formula; space group; case; theory; remark; specific surface energy [J/m2]
BaVO3Cl(001) surface; Pnma, no. 62; -; r²SCAN+rVV10; -; 0.47
Th2Cu3Ag; P6/mmm; (10-11) surface; r2SCAN meta-GGA; -; 1.34
TiNb10VB24(10-12) surface; P-6m2, no. 187; -; r2SCAN meta-GGA; -; 2.41
Ag4SiO4; P42/n; (221) surface; r2SCAN meta-GGA; -; 0.63
SrPt3Al2(20-21) surface; P6/mmm, no. 191; -; r2SCAN meta-GGA; -; 1.37
TlFe(CO3)(SeO3); P31c; (0001) surface; r²SCAN+U+rVV10; may be polar; 0.43
SnTa2O6(001) surface; C2, no. 5; -; r2SCAN meta-GGA; -; 0.03
MgZn7O8(11-20) surface; P3m1, no. 156; -; r2SCAN meta-GGA; -; 1.21
AgAu6Sc7O14(1-210) surface; P-1, no. 2; -; r2SCAN meta-GGA; -; 0.97
ThSiO4(001) surface; I41/a, no. 88; -; r2SCAN meta-GGA; -; 1.08
MnFe6Si(111) surface; Pm-3, no. 200; -; r2SCAN meta-GGA; -; 2.09
CaWN2; P-6m2; (10-11) surface; r2SCAN meta-GGA; -; 1.92
Cu5O4(O2); P-1, no. 2; (001) facet; r²SCAN+U+rVV10; -; 0.60
KBe2(BO3)F2(0001) surface; R32, no. 155; -; r2SCAN meta-GGA; -; 0.38
CuZn2GaTe4(110) surface; I-42m, no. 121; -; r2SCAN meta-GGA; -; 0.34
TbIr3B2(10-11) surface; P6/mmm, no. 191; -; r2SCAN meta-GGA; -; 1.95
Th5Pt2In4(010) surface; Pbam, no. 55; -; r2SCAN meta-GGA; -; 1.17
Tl2GeO3(310) surface; C2/c, no. 15; -; r2SCAN meta-GGA; perhaps lowered by a distortion; 0.24
NbS; I41md; (112) surface; r²SCAN+rVV10; -; 1.37
LiCrF6(201) surface; Pna21, no. 33; -; r²SCAN+U+rVV10; may be polar; 0.17
ScWOs(211) surface; Imma, no. 74; -; r2SCAN meta-GGA; -; 2.72
Cs2CdTe2; Ibam; (110) surface; r²SCAN+rVV10; -; 0.22
BaSrMg4N4(0001) surface; P-3m1, no. 164; -; r2SCAN meta-GGA; -; 0.68
CsTiO(OH)3(11-20) surface; R-3m, no. 166; -; r2SCAN meta-GGA; -; 0.27